When orthorhombic MgMn2SeTe2 [Immm] is calculated with SevenNet-0 (machine-learned potential) (remark: not the ground state), the formation energy is -0.41 eV per atom.
When monoclinic Br4ClIZr2 [Cm] (ordered, space group Cm, 67% unlike pairs) is calculated with vdW-DF-cx (remark: doubtful: the gap is so narrow that the bands may be inverted), the hole mass (harmonic mean over directions) is 0.335 m_e.
We ran DFT-HSE06 on TiZr6Bi [P3] (remark: doubtful: it includes the strain energy of another functional's geometry) and found that its formation energy is -0.10 eV per atom.
When rhombohedral BaNbSb2 [R-3m] is calculated with DFT-HSE06, the density of states within about 0.2 eV of the Fermi level is 0.608 states/eV per atom and the mean Fermi velocity is 3.708 10⁵ m/s.
We ran DFT-r2SCAN on tetragonal GaIn2N3 [P-4m2] and found that its volume is 14.1 Å³ per atom.
We ran DFT-r2SCAN on tetragonal As4GaIn2Sb [I-42m] (in the In2GaAlAs4 lattice) and found that its calculated band gap is 0.00 eV.
We ran PET-OMat-S (machine-learned potential) on monoclinic CrHf2Si2 [C2/m] and found that its bulk modulus is 152 GPa.
When KBa2BiO5 [Immm] (-1% biaxial strain in the (010) plane) is calculated with MACE-MPA-0 (machine-learned potential), the volume is 19.6 Å³ per atom.
We ran rVV10 on C8O4S2 [Pnnm] (remark: without LO-TO splitting) and found that its highest zone-center phonon frequency is 1770 cm⁻¹.
We ran DFT-r2SCAN on rhombohedral Cr2V2W [R-3m] and found that its volume is 13.0 Å³ per atom.
We ran RS-DDH on rhombohedral BrF6Rb [R-3m] and found that its calculated smallest direct gap is 7.139 eV.
We ran DFT-r2SCAN on PbMg2Se2Te [Immm] and found that its hole mass (harmonic mean over directions) is 0.153 m_e.
When FePt3Co8 [P2/m] is calculated with DFT-PBEsol, the net magnetic moment is 1.46 μB per atom.
When tetragonal CuLu2O4 [I4/mmm] (in the La2CuO4 lattice) is calculated with optB88-vdW, the calculated band gap is 0.00 eV.
We ran DFT (LDA) on Xe [P63/mmc] (at 3 GPa) (remark: without LO-TO splitting) and found that its highest zone-center phonon frequency is 94 cm⁻¹.
We ran rVV10 on orthorhombic C2Cl4N3Sb [Cmcm] and found that its mean electron effective mass is 0.75 electron masses.